Calculated properties

Formula	Space group	System	Functional	Remark	Result
InP	F-43m	recoiling P atom, bonded to 4 In, 144-atom cell at 0 K, kicked about 3° off [110], 33° from pointing at a bonded neighbour, on a line that passes 0.2 Å from the P atom 4.2 Å ahead, one trajectory after a recoil of 17.2 eV	r2SCAN molecular dynamics	-	PKA kinetic energy at t = 4.38 fs 16.06 eV; PKA kinetic energy at t = 5.5 fs 15.35 eV; PKA kinetic energy at t = 7.84 fs 13.36 eV; PKA kinetic energy at t = 11.73 fs 9.72 eV; PKA kinetic energy at t = 17.72 fs 9.38 eV; PKA kinetic energy at t = 26.26 fs 9.86 eV
reaction CH3OH* → CH3* + OH* on Ru(0001) precovered with 1.3 hfac per nm²	-	1.59 nm² cell, hfac: hexafluoroacetylacetonate	RPBE//rev-vdW-DF2	not checked against measurements	reaction energy E<sub>rxn</sub>, non-interacting separate adsorbates -0.50 eV
extra Ir atom in PSG with P:Si = 1:8	-	charge 0, mean over cells' lowest sites	r2SCAN+rVV10 on r2SCAN geometries	not checked against measurements; the glass is a bond-switching model	solution energy with bulk iridium as the reference state 4.14 eV; solution energy relative to an isolated Ir atom -3.44 eV
the aqueous cleavage of the Si-Si bond of SiH2(SiH3)-SiH3 (a cluster model of silicon) by water	-	1 further explicit water, in pure water, direct path with no adduct	r2SCAN-D4/SMD//B3LYP-D4	this method missed its lab check	G<sub>rel</sub> of the reactant complex (RC) at 25 °C, with the infinitely separated reactants set to zero 19.6 kJ mol⁻¹; Gibbs energy of the transition state relative to the separated reactants (Si-O forming, Si-Si breaking and H transfer, 25 °C) 154.2 kJ mol⁻¹; G(product complex) − G(separated reactants) at 25 °C -37.2 kJ mol⁻¹